When HfNiSi3 [P2/m] is calculated with OFR2, the density of states N(E) averaged over approximately E_F ± 0.2 eV is 0.180 states/eV per atom.
We ran optB88-vdW on Ag7Al [Fmmm] (strained +3% in shear between [010] and [100]) and found that its density of states N(E) averaged over approximately E_F ± 0.2 eV is 0.280 states/eV per atom.